{"formula": "KLiCu2Br4", "sg": "I222, #23", "case": "(001) slab, 8.3 Å film", "xc": "HSE12s", "remark": "doubtful: it includes the strain energy of another functional's geometry", "surface energy [J/m²]": 0.06}
{"formula": "Pt3Cu", "sg": "R-3m", "case": "(11-20) surface, 8.2 Å film", "xc": "AM05", "remark": "doubtful: it includes the strain energy of another functional's geometry", "surface energy [J/m²]": 2.52}
{"formula": "CoPt2", "sg": "I4/mmm, #139", "case": "(110) slab, 9.6 Å film", "xc": "HSE06", "remark": "doubtful: it includes the strain energy of another functional's geometry", "surface energy [J/m²]": 1.98}
{"formula": "ordered LaSe0.8S0.2", "sg": "I4/mmm, #139", "case": "(110) slab, 6.0 Å film", "xc": "r2SCAN", "surface energy [J/m²]": 0.54}
{"formula": "InGaB2As4", "sg": "P1, #1", "case": "(010) slab, 5.5 Å film", "xc": "HSE06", "surface energy [J/m²]": 0.66}
{"formula": "Hf2FeIn", "sg": "P4/mmm, #123", "case": "(110) slab, 4.3 Å film", "xc": "MACE-MPA-0 (machine-learned potential)", "surface energy [J/m²]": 1.37}
{"formula": "Nb5IrRh4", "sg": "P4/mmm, #123", "case": "(110) slab, 6.0 Å film", "xc": "PBEsol", "surface energy [J/m²]": 2.77}
{"formula": "MoCrC", "sg": "P3m1", "case": "(11-20) surface, 4.4 Å film", "xc": "HSE06", "remark": "doubtful: it includes the strain energy of another functional's geometry", "surface energy [J/m²]": 3.28}
{"formula": "Sc6PtCu5", "sg": "Cmmm, #65", "case": "(010) slab, 20.5 Å film", "xc": "WC", "remark": "doubtful: it includes the strain energy of another functional's geometry", "surface energy [J/m²]": 1.64}
{"formula": "Sc3RuGa2Al3", "sg": "P-62m", "case": "(10-10) surface, 22.9 Å film", "xc": "MACE-MPA-0 (machine-learned potential)", "surface energy [J/m²]": 1.35}
{"formula": "MoGeSi", "sg": "P4/nmm", "case": "(100) surface, 3.4 Å film", "xc": "HSE06", "remark": "doubtful: it includes the strain energy of another functional's geometry", "surface energy [J/m²]": 2.13}
{"formula": "CoNiAs", "sg": "F-43m, #216", "case": "(110) slab, 5.7 Å film", "xc": "r2SCAN", "surface energy [J/m²]": 1.49}
{"formula": "Nb2GaN", "sg": "P63/mmc, #194", "case": "(10-10) slab, 10.8 Å film", "xc": "HSEsol", "remark": "doubtful: it includes the strain energy of another functional's geometry", "surface energy [J/m²]": 2.75}
{"formula": "ordered InAs0.2Sb0.8", "sg": "I-4, #82", "case": "(100) slab, 15.2 Å film", "xc": "WC", "remark": "doubtful: it includes the strain energy of another functional's geometry", "surface energy [J/m²]": 0.59}
{"formula": "CsIBr2", "sg": "R-3m", "case": "(10-10) surface, 11.1 Å film", "xc": "r2SCAN", "surface energy [J/m²]": 0.11}
{"formula": "LaRu2AlO6", "sg": "Pmn21, #31", "case": "(110) slab, 8.9 Å film", "xc": "r2SCAN", "surface energy [J/m²]": 1.18}